initially clean α-MoO3(010) surface after adsorption of 7.0 HF molecules per nm², reaction HF(g) → HF(surface, split or whole), cell area 1.29 nm² by RPA@PBEsol//r2SCAN+rVV10 (remark: not checked against measurements; a rebuilt layer, which a real surface needn't reach; the slab may be too thin) → mean reaction energy between zero coverage and this coverage -0.34 eV
initially bare 4H-SiC(11-20), after adsorbing 29.8 F per nm², reaction HF(g) → F(surface) + 1/2 H2(g), 1.07 nm² cell by RPBE//r2SCAN+rVV10 (remark: r2SCAN+rVV10 missed its lab check on metals; a rebuilt layer, which a real surface needn't reach) → mean reaction energy between zero coverage and this coverage -0.81 eV
oxygen-modified NiSi(010) (initially bare, 28.3 adsorbed O/nm², Pnma indexing with b as the smallest lattice constant), reaction O(g) → O(surface), cell area 1.13 nm² by r2SCAN+rVV10 (remark: not checked against measurements; a rebuilt layer, which a real surface needn't reach; r2SCAN+rVV10's magnetism here may be an artefact; the starting surface has a lower form) → mean reaction energy between zero coverage and this coverage -6.84 eV
clean Mo(211) surface after uptake of 16.5 Br atoms/nm², reaction 1/2 Br2(g) → Br(surface), cell area 0.97 nm² by r2SCAN+rVV10 (remark: this method missed its lab check; a rebuilt layer, which a real surface needn't reach; r2SCAN+rVV10's magnetism here may be an artefact) → mean reaction energy between zero coverage and this coverage -1.70 eV, mean reaction energy between 12.4 nm⁻² and this coverage -0.44 eV
initially unpassivated InP(110) with oxygen adsorbed to an areal density of 24.5 atoms/nm², reaction O(g) → O(surface), cell area 1.47 nm² by HSE06//r2SCAN+rVV10 (remark: r2SCAN+rVV10 missed its lab check on metals; a rebuilt layer, which a real surface needn't reach) → mean reaction energy between zero coverage and this coverage -5.60 eV
silicon (111) surface, initially bare with a (2×2) adatom and rest-atom structure, with 7.8 × 10¹⁴ Cl atoms/cm² adsorbed, reaction Cl(g) → Cl(surface), cell area 1.53 nm² by rev-vdW-DF2//r2SCAN+rVV10 (remark: r2SCAN+rVV10 missed its lab check on metals; a rebuilt layer, which a real surface needn't reach) → mean reaction energy between zero coverage and this coverage -3.92 eV
Cl-passivated Ge(111), one Cl per top Ge, with 7.2 nm⁻² O added by adsorption, reaction 1/2 O2(g) → O(surface), cell area 1.25 nm² by rev-vdW-DF2//r2SCAN+rVV10 (remark: r2SCAN+rVV10 missed its lab check on metals; a rebuilt layer, which a real surface needn't reach) → mean reaction energy between zero coverage and this coverage -2.13 eV, mean reaction energy between 2.4 nm⁻² and this coverage -2.28 eV
bare rutile SnO2(110) after adsorption of 9.3 H per nm², reaction H(g) → H(surface), cell area 1.29 nm² by rev-vdW-DF2//r2SCAN+rVV10 (remark: not checked against measurements; a rebuilt layer, which a real surface needn't reach; sensitive to the slab's thickness) → mean reaction energy between zero coverage and this coverage -3.09 eV
β-Si3N4(10-10) slab, initially unpassivated, carrying adsorbed hydrogen at an areal density of 3.0 atoms/nm², reaction 1/2 H2(g) → H(surface), cell area 1.32 nm² by HSE06//r2SCAN+rVV10 (remark: not checked against measurements; a rebuilt layer, which a real surface needn't reach) → mean reaction energy between zero coverage and this coverage -1.71 eV, mean reaction energy between 1.5 nm⁻² and this coverage -1.76 eV
clean Ru(10-10) surface after uptake of 13.1 S atoms/nm², reaction S(g) → S(surface), cell area 0.92 nm² by RPBE//r2SCAN+rVV10 (remark: r2SCAN+rVV10 missed its lab check; a rebuilt layer, which a real surface needn't reach; r2SCAN+rVV10's magnetism here may be an artefact) → mean reaction energy between zero coverage and this coverage -4.16 eV
clean Ag(111) surface after uptake of 1.2 O atoms/nm², reaction H2O(g) → O(surface) + H2(g), cell area 0.86 nm² by r2SCAN+rVV10 (remark: this method missed its lab check) → mean reaction energy between zero coverage and this coverage 1.82 eV
clean Rh(100) surface after uptake of 10.5 N atoms/nm², reaction NH3(g) → N(surface) + 3/2 H2(g), cell area 1.15 nm² by RPBE//r2SCAN+rVV10 (remark: r2SCAN+rVV10 missed its lab check; a rebuilt layer, which a real surface needn't reach; r2SCAN+rVV10's magnetism here may be an artefact) → mean reaction energy between zero coverage and this coverage 1.15 eV
GaN(0001), with OH on three in four of the top Ga atoms and H2O on the rest, after replacing 8.6 OH per nm² by Br, reaction OH(surface) + HBr(g) → Br(surface) + H2O(g), 1.05 nm² cell by RPBE//r2SCAN+rVV10 (remark: not checked against measurements; a rebuilt layer, which a real surface needn't reach; the polar slab has an unscreened field; the starting surface has a lower form) → mean reaction energy between zero coverage and this coverage -0.27 eV, mean reaction energy between 5.7 nm⁻² and this coverage 0.38 eV
initially bare amorphous Al2O3, after replacing 5.4 O per nm² by 2 Cl each, reaction O(surface) + 2 HCl(g) → 2 Cl(surface) + H2O(g), 1.11 nm² cell by RPA@PBEsol//r2SCAN+rVV10 (remark: not checked against measurements; a rebuilt layer, which a real surface needn't reach; one patch of a glass that a learned potential made) → mean reaction energy between zero coverage and this coverage -0.68 eV
AlN(0001) with 75% of the surface Al atoms terminated by NH2 and 25% by NH3, after adsorption of 4.0 HCl/nm², reaction HCl(g) → HCl(surface, split or whole), cell area 1.00 nm² by rev-vdW-DF2//r2SCAN+rVV10 (remark: not checked against measurements; the polar slab has an unscreened field) → mean reaction energy between zero coverage and this coverage -1.28 eV, mean reaction energy between 2.0 nm⁻² and this coverage -1.09 eV
clean Al(100) surface after uptake of 0.8 N atoms/nm², reaction 1/2 N2(g) → N(surface), cell area 1.27 nm² by RPBE//r2SCAN+rVV10 (remark: r2SCAN+rVV10 missed its lab check; a rebuilt layer, which a real surface needn't reach) → mean reaction energy between zero coverage and this coverage -0.47 eV